Computed values

(11-20)-oriented AlZnSbTe surface (R3m), thickness t = 8.7 Å; HSE06 hybrid DFT; EA 3.55 eV
(010)-oriented B<sub>5</sub>PAs<sub>2</sub>Sb<sub>2</sub> surface (Imm2), thickness t = 6.9 Å; HSE06 hybrid DFT; EA 4.44 eV
(100)-oriented AgRaSF surface (P4/nmm), thickness t = 4.3 Å; HSE06 hybrid DFT; EA 2.51 eV
Bi<sub>4</sub>Sb<sub>2</sub>S<sub>2</sub>Te<sub>7</sub>, free-standing 2D crystal; r2SCAN+D3(BJ)-ATM (remark: doubtful); EA 4.52 eV
(100)-oriented AlGdO<sub>3</sub> perovskite surface (Pnma), thickness t = 10.6 Å; HSE06 hybrid DFT; EA 2.34 eV
(110)-oriented NbLaO<sub>4</sub> surface (Cmc2<sub>1</sub>), thickness t = 7.6 Å; DFT-LDA; EA 2.57 eV
Ba2HfSe4 (I4/mmm), (100) surface, 5.1 Å film; r2SCAN meta-GGA; EA 2.87 eV
YMoN3 (Pmc21), (010) surface, 11.8 Å film; DFT-LDA; EA 4.16 eV
(010)-oriented Al<sub>3</sub>Ga<sub>2</sub>AsSb<sub>4</sub> surface (Cm), thickness t = 6.4 Å; HSE06 hybrid DFT; EA 4.66 eV
BiSb<sub>3</sub>S<sub>2</sub>Te<sub>4</sub> (Pm), free-standing 2D crystal, number of layers: 2; r2SCAN+D4 (remark: doubtful); EA 4.23 eV
(11-20)-oriented Ga<sub>4</sub>InNAs<sub>4</sub> surface (R3m), thickness t = 3.9 Å; DFT (PBEsol); EA 3.57 eV
Sb3AsS6 (Pmc21), sheet, 1 layer; HSE06+D3(BJ) (remark: doubtful); EA 4.46 eV
In3AsS3 (Cm), (010) surface, 6.1 Å film; r2SCAN+rVV10; EA 4.41 eV
(11-20)-oriented IrLiRb<sub>2</sub>H<sub>6</sub> surface (P-3m1), thickness t = 5.9 Å; r2SCAN meta-GGA; EA 1.06 eV
(100)-oriented ZnSe surface (Pmmn), thickness t = 6.0 Å; HSE06 hybrid DFT; EA 3.60 eV [expt.: ZnSe (cubic, F-43m): electron affinity = 4.09 eV]
(110)-oriented FeFr<sub>3</sub>F<sub>6</sub> surface (Fm-3m), thickness t = 6.8 Å; r2SCAN+rVV10; EA 2.60 eV
TiCl<sub>2</sub> (C2/m), free-standing 2D crystal, 1-layer slab; HSEsol; EA 4.24 eV
(110)-oriented Zr<sub>2</sub>Sc<sub>2</sub>O<sub>7</sub> surface (C2/m), thickness t = 10.6 Å; mTASK; EA 1.23 eV
(001)-oriented TiLiSi<sub>2</sub>O<sub>6</sub> clinopyroxene surface (C2/c), thickness t = 9.9 Å; r2SCAN+D3(BJ); EA 4.83 eV
(010)-oriented PbCdAsP surface (Cc), thickness t = 8.6 Å; r2SCAN meta-GGA; EA 4.49 eV
(100)-oriented Al<sub>2</sub>In<sub>3</sub>AsSb<sub>4</sub> surface (C2), thickness t = 5.0 Å; r2SCAN meta-GGA; EA 3.90 eV
HfS2, sheet; DFT (PBEsol); EA 5.19 eV
Cd2ZnSe3 (P3m1), (11-20) surface, 10.5 Å film; PBEsol+D3; EA 4.38 eV
Zn<sub>3</sub>Sr<sub>2</sub>O<sub>5</sub>, slab model of the (010) surface, slab thickness of about 8 Å, indexed in the ordered cell, Zn atoms nearest the surface replaced with Mg; DFT (PBEsol); EA 2.47 eV
(001)-oriented ScSe<sub>2</sub> surface (C2/m), thickness t = 20.9 Å; DFT (PBEsol); EA 4.60 eV
InSb<sub>3</sub>STe<sub>5</sub> (Cm), free-standing 2D crystal, number of layers: 2; HISS (remark: doubtful); EA 4.71 eV
Cd2Zn3STe4 (R3m), (11-20) surface, 8.6 Å film; HSE06 hybrid DFT; EA 3.47 eV
(001)-oriented inverse perovskite Ba<sub>3</sub>GeO surface (Pnma), thickness t = 3.7 Å; r2SCAN+D3(BJ); EA 1.98 eV
(101)-oriented In<sub>2</sub>MgPo<sub>4</sub> surface (I-42m), thickness t = 17.1 Å; r2SCAN+D3(BJ)-ATM; EA 4.43 eV
(001)-oriented Y<sub>2</sub>MgF<sub>8</sub> surface (C2/m), thickness t = 12.9 Å; DFT (PBEsol); EA 1.34 eV
Al<sub>2</sub>Si<sub>2</sub>P<sub>3</sub>Br<sub>3</sub> (P31m), free-standing 2D crystal, number of layers: 3; rev-vdW-DF2 (remark: doubtful); EA 4.54 eV
(001)-oriented ullmannite-type IrSbSe surface, thickness t = 9.3 Å; TASK; EA 4.35 eV